DFT results

Compound & Space group & Case & Theory & Remark & Result \\
\hline
c-Si & - & gold-indium pair (Au$_\text{Si}$–In$_\text{Si}$), charge +1, spin 1/2, about Cs symmetry, nucleus: Si with 3 Si at 2.34 to 2.35 Å and 1 Au at 2.40 Å, with the most spin & DD-PBE0 on HSE06 geometries & - & net unpaired spin inside the atomic Voronoi polyhedron 0.178 electrons \\
diamond-cubic Ge & Fd$\bar{3}$m & aluminum-nitrogen pair (Al$_\text{Ge}$–N$_\text{Ge}$), at the measured lattice, charge -1, spin 1/2, about Cs symmetry, nucleus: Ge with 4 Ge at 2.45 Å, 6.22 Å from the atom with the most spin & DD-PBE0 on HSE06 geometries & this charge is never the stable one & net unpaired spin inside the atomic Voronoi polyhedron 0.019 electrons \\
4H-SiC & P63mc & Si on C's site next to vanadium (V, which isn't a vacancy) on Si's site, 4H polytype, charge +2, spin 1/2, on the hexagonal site of C and the hexagonal site of Si, about Cs symmetry, nucleus: Si with 3 C at 1.77 to 1.92 Å and 1 V at 2.17 Å, 2.17 Å from the atom with the most spin, mean of 3 alike & HSE06 & - & net unpaired spin inside the atomic Voronoi polyhedron -0.007 electrons; l = 0 projected spin population in the atom's PAW sphere -0.005 electrons; PAW-sphere p spin population of the atom -0.013 electrons; N$_{d}$↑ − N$_{d}$↓ in the atom's PAW sphere 0.006 electrons \\
Hf1 O4 Zr1 & Pc & nitrogen-nitrogen pair (N$_\text{O}$–N$_\text{O}$), polar orthorhombic phase, Hf and Zr in alternate (001) planes, charge +1, spin 1/2, on the O site with 1 Hf and 2 Zr at a mean 2.11 Å and the O site with 1 Hf and 2 Zr at a mean 2.11 Å, about C1 symmetry, nucleus: Hf with 6 O at 2.05 to 2.23 Å and 2 N at 2.16 to 2.90 Å, 2.16 Å from the atom with the most spin & PBEsol on HSE06 geometries & - & net unpaired spin inside the atomic Voronoi polyhedron 0.005 electrons \\
zinc-blende GaAs & F$\bar{4}$3m & iron in an interstitial position (Fe$_\text{i}$), charge +2, spin 2, about C3v symmetry, nucleus: Ga with 4 As at 2.44 to 2.51 Å, 5.12 Å from the atom with the most spin & HSE06 & - & net unpaired spin inside the atomic Voronoi polyhedron -0.006 electrons; l = 0 projected spin population in the atom's PAW sphere -0.002 electrons; PAW-sphere p spin population of the atom -0.006 electrons; N$_{d}$↑ − N$_{d}$↓ in the atom's PAW sphere 0.001 electrons \\
m-HfO$_{2}$ & - & aluminum-aluminum pair (Al$_\text{Hf}$–Al$_\text{Hf}$), charge -1, spin 1/2, about C1 symmetry, nucleus: Hf with 7 O at 2.03 to 2.32 Å, 4.81 Å from the atom with the most spin & r2SCAN on HSE06 geometries & this charge is never the stable one & net unpaired spin inside the atomic Voronoi polyhedron 0.001 electrons \\
cubic InP & F$\bar{4}$3m & gallium-on-phosphorus substitution (Ga$_\text{P}$), charge 0, spin 1, about C3v symmetry, nucleus: In with 4 P at 2.56 Å, 4.92 Å from the atom with the most spin, mean of 3 alike & r2SCAN on HSE06 geometries & the ground state is unsure & net unpaired spin inside the atomic Voronoi polyhedron -0.002 electrons \\
zinc-blende SiGe & F-43m & interstitial Co, an ordered alloy, charge +1, spin 1, about Td symmetry, nucleus: Ge with 4 Si at 2.40 Å, 4.86 Å from the atom with the most spin, mean of 4 alike & DD-PBE0 on HSE06 geometries & - & net unpaired spin inside the atomic Voronoi polyhedron -0.002 electrons \\
alpha-Al$_{2}$O$_{3}$ & R$\bar{3}$c & lanthanum-lanthanum pair (La$_\text{Al}$–La$_\text{Al}$), charge +1, spin 1/2, about C1 symmetry, nucleus: La with 10 O at 2.15 to 3.01 Å, part of the defect, 4.11 Å from the atom with the most spin & HSE06 & - & net unpaired spin inside the atomic Voronoi polyhedron 0.029 electrons; l = 0 projected spin population in the atom's PAW sphere 0.003 electrons; PAW-sphere p spin population of the atom 0.021 electrons; N$_{d}$↑ − N$_{d}$↓ in the atom's PAW sphere 0.006 electrons; f-electron spin density integrated over the atomic PAW sphere 0.002 electrons \\
cubic Y$_{2}$O$_{3}$ & Ia$\bar{3}$ & tin-on-yttrium substitution (Sn$_\text{Y}$), charge 0, spin 1/2, on the Y site with 6 O at a mean 2.28 Å, about S6 symmetry, nucleus: Y with 6 O at 2.25 to 2.33 Å, 3.51 Å from the atom with the most spin, mean of 6 alike & HSE06 & this charge is never the stable one & net unpaired spin inside the atomic Voronoi polyhedron 0.007 electrons; l = 0 projected spin population in the atom's PAW sphere 0.001 electrons; N$_{d}$↑ − N$_{d}$↓ in the atom's PAW sphere 0.006 electrons \\
tetragonal SrTiO3 & I4/mcm & Cr on Ti's site, charge 0, spin 1, about C1 symmetry, nucleus: Cr with 6 O at 1.80 to 2.01 Å, part of the defect and with the most spin & r2SCAN on HSE06 geometries & some of the distortion may be the host's own & net unpaired spin inside the atomic Voronoi polyhedron 1.871 electrons \\
beta-Si$_{3}$N$_{4}$ & - & rhenium-on-silicon substitution (Re$_\text{Si}$), charge 0, spin 1/2, about Cs symmetry, nucleus: Si with 4 N at 1.69 to 1.74 Å, 3.03 Å from the atom with the most spin, mean of 2 alike & PBEsol on HSE06 geometries & - & net unpaired spin inside the atomic Voronoi polyhedron 0.010 electrons \\